Computed values

[ωB97X-D3(BJ)] gas-phase abstraction reaction of Br atoms with SiH₂I₂ to give SiHI₂ and HBr: Br-H distance (new bond in the second product) = 1.42 Å, Br-H Mayer bond order (new bond in the second product) = 0.99, Hirshfeld charge on the Br in the second product = -0.10 e
[ωB97X-D3(BJ)] Rh(acac) + HBr → RhH(acac)Br (oxidative addition, gas phase), acac: acetylacetonate: Br-H distance (broken bond, in the product) = 2.79 Å, Br-H Mayer bond order (broken bond, in the product) = 0.03, Rh-Br distance (new bond in the product) = 2.38 Å, Rh-Br Mayer bond order (new bond in the product) = 0.96, Rh-H distance (new bond in the product) = 1.49 Å, Rh-H Mayer bond order (new bond in the product) = 0.96
[ωB97X-D3(BJ)] RhCl(CO) + HBr → RhHBrCl(CO) (gas phase, oxidative addition): Br-H distance (broken bond, in the product) = 2.83 Å, Br-H Mayer bond order (broken bond, in the product) = 0.00, Rh-Br distance (new bond in the product) = 2.38 Å, Rh-Br Mayer bond order (new bond in the product) = 0.95, Rh-H distance (new bond in the product) = 1.49 Å, Rh-H Mayer bond order (new bond in the product) = 0.90
[ωB97X-D3(BJ)] the reactant complex of the gas-phase oxidative addition Ru(dmbd)(CO)2 + HBr → RuH(dmbd)Br(CO)2, singlet; dmbd: 2,3-dimethylbutadiene: Br-H distance (bond that the reaction breaks) = 1.43 Å, Br-H Mayer bond order (bond that the reaction breaks) = 0.95, Ru-Br distance (bond that the reaction forms) = 2.62 Å, Ru-Br Mayer bond order (bond that the reaction forms) = 0.41, Ru-H distance (bond that the reaction forms) = 3.29 Å, Ru-H Mayer bond order (bond that the reaction forms) = 0.00